trigonal potassium hexachloroniobate(IV) (K2NbCl6) in P-3m1; rVV10; average DOS within approximately ±0.4 eV of the Fermi level 0.746 states/eV per atom
Y2Ga3Al3 in Pmmm, neutral Ga-on-Y antisite, 32-atom cell; vdW-DF3-opt2; average DOS within approximately ±0.4 eV of the Fermi level 0.398 states/eV per atom
C15 TaCo2 in Fd-3m; LDA; average DOS within approximately ±0.4 eV of the Fermi level 1.507 states/eV per atom; spin polarization around the Fermi energy -9.14 %; highest spin moment of any atom 0.300 μ_B
hexagonal Al9Fe2Ba in P6/mmm, Mn_Fe center, 1 in every 4 substituted; PBEsol; average DOS within approximately ±0.4 eV of the Fermi level 0.590 states/eV per atom; spin polarization around the Fermi energy -13.81 %; total magnetic moment per cell 1.815 μ_B; highest spin moment of any atom 1.077 μ_B
tetragonal Zr2HfC3 in I4/mmm, O_C center (next to 4 Hf and 2 Zr), 1 in every 15 substituted; r2SCAN+D3(BJ)-ATM; average DOS within approximately ±0.4 eV of the Fermi level 0.150 states/eV per atom
hexagonal V2Nb3N5 in P-6m2; HSE06; average DOS within approximately ±0.4 eV of the Fermi level 0.070 states/eV per atom
tetragonal NiPt5Fe4 in P4/mmm, Zn_Fe center (site 2 of 2), 25% Zn-doped; HSE06; average DOS within approximately ±0.4 eV of the Fermi level 0.377 states/eV per atom; spin polarization around the Fermi energy -45.52 %; total magnetic moment per cell 12.81 μ_B; highest spin moment of any atom 3.538 μ_B
cubic Zn7Pt in Fm-3m, C_i× center, simulation box of 32 atoms; HSE06; average DOS within approximately ±0.4 eV of the Fermi level 0.233 states/eV per atom
tetragonal ZnPd9Nb2 in P4/mmm; r2SCAN (remark: doubtful: the average over energy may be far from the value at the Fermi level itself, and can even change the other way); average DOS within approximately ±0.4 eV of the Fermi level 0.539 states/eV per atom
orthorhombic Co4AlNiPt4 in Cmmm; r2SCAN; average DOS within approximately ±0.4 eV of the Fermi level 0.707 states/eV per atom; spin polarization around the Fermi energy -57.71 %; arithmetic mean of the Voigt and Reuss shear moduli 94.84 GPa; Hill-averaged Young's modulus 246.8 GPa; highest spin moment of any atom 2.200 μ_B; Poisson's ratio (Hill) 0.301
monoclinic PdTeSe in P21/m; optB88-vdW; average DOS within approximately ±0.4 eV of the Fermi level 0.445 states/eV per atom
Ni2SbTe3 in P-3m1, Mn substituting for Ni (next to 6 Te), 1 in 12; HISS (remark: doubtful: the cells may be in different spin or electronic states, so their differences needn't come from the stated change); average DOS within approximately ±0.4 eV of the Fermi level 0.345 states/eV per atom
tetragonal SnPt6Ti in P4/mmm, Pt_Sn× center, simulation box of 32 atoms; PBEsol; average DOS within approximately ±0.4 eV of the Fermi level 0.580 states/eV per atom
hexagonal SnAlTi4C2 in P-6m2, Ti_Sn× center, simulation box of 32 atoms; PBEsol; average DOS within approximately ±0.4 eV of the Fermi level 0.560 states/eV per atom
Zr2InN in P63/mmc, W substituting for Zr, 6.25% W; r2SCAN+D3(BJ); average DOS within approximately ±0.4 eV of the Fermi level 0.396 states/eV per atom
A15 W3Si in Pm-3n, Zn_Si center, 1 in every 8 substituted; r2SCAN+D3(BJ); average DOS within approximately ±0.4 eV of the Fermi level 0.401 states/eV per atom